Computed values

the (CH3)3CN ligand dissociation Mo((CH3)3CN)2Cl2* → Mo((CH3)3CN)Cl2* + (CH3)3CN* on molybdenum(110) at an O precoverage of 11.4 nm⁻² (1.75 nm² cell) was studied in r2SCAN+rVV10//rev-vdW-DF2 (remark: the same calculation in rev-vdW-DF2 missed its lab check on clean surfaces' barriers; the layer rearranges into a higher form than its reference, and a lower one may exist; it may split as it lands; the layer has a lower arrangement that the search missed), where its activation energy from the adsorbed reactant equals 1.08 eV. Within optB88-vdW//rev-vdW-DF2, the reaction Al(N(CH3)2)(Cp)* → Al(Cp)* + N(CH3)2* on Al/Ru-terminated RuAl(110) (remark: the same calculation in rev-vdW-DF2 missed its lab check; an adsorbate's ring lies on the surface, and has nearly left its metal; the saddle has no imaginary mode on a rigid slab; a much lower path may exist) is found to have an activation energy from the adsorbed reactant of 1.11 eV.